formula & case & functional & Hirshfeld charge on the Ta atom [e] & least positive Hirshfeld charge on one Cl atom [e] & most positive Hirshfeld charge on one Cl atom [e] & Hirshfeld charge on each isopropoxo ligand [e] & Hirshfeld spin population on the Ta atom & lowest Hirshfeld spin population on one Cl atom \\
\hline
gaseous TaCl3(OiPr)2⁻ & doublet, anion of: trichlorodiisopropoxotantalum & ωB97X-D3(BJ) & 0.54 & -0.37 & -0.32 & -0.26 & 0.79 & 0.05 \\